We ran rev-vdW-DF2 on H2O adsorbed on Ru(0001) precovered with 1.9 chd per nm² (1.59 nm² cell, chd: 1,3-cyclohexadiene) and found that its shortest bond from adsorbate O to surface Ru is 2.39 Å and its O-H bond length within the adsorbate is 0.99 Å.